{"formula": "SiH3SiH2 adsorbed on Ni/Si-terminated NiSi(111) precovered with 1.7 CH2CHCH2 per nm²", "case": "1.16 nm² cell", "xc": "rev-vdW-DF2", "shortest bond from adsorbate Si to surface Si [Å]": 2.31, "closest Si(ads)–Ni(surf) contact [Å]": 2.54, "closest H(ads)–Ni(surf) contact [Å]": 1.68, "length of the longest Si-H bond within the adsorbed species [Å]": 1.61, "d(Si–Si) in the adsorbate [Å]": 2.36}
{"formula": "SiH₃SiHSiH₃ on NbSi₂(10-12) with Si termination and an I precoverage of 5.2 per nm²", "case": "supercell area of 1.53 nm²", "xc": "rev-vdW-DF2", "remark": "the surface itself rearranges; the layer rearranges into a higher form than its reference, and a lower one may exist", "shortest bond from adsorbate Si to surface Si [Å]": 2.32, "closest Si(ads)–Nb(surf) contact [Å]": 2.90, "closest H(ads)–Nb(surf) contact [Å]": 2.01, "length of the longest Si-H bond within the adsorbed species [Å]": 1.60, "d(Si–Si) in the adsorbate [Å]": 2.35}
{"formula": "SiH₃SiH₂ on Mo₃Si(110) with Si termination and an Cl precoverage of 8.9 per nm²", "case": "supercell area of 1.35 nm²", "xc": "rev-vdW-DF2", "remark": "the layer rearranges into a higher form than its reference, and a lower one may exist", "shortest bond from adsorbate Si to surface Si [Å]": 2.40, "length of the longest Si-H bond within the adsorbed species [Å]": 1.50, "d(Si–Si) in the adsorbate [Å]": 2.37}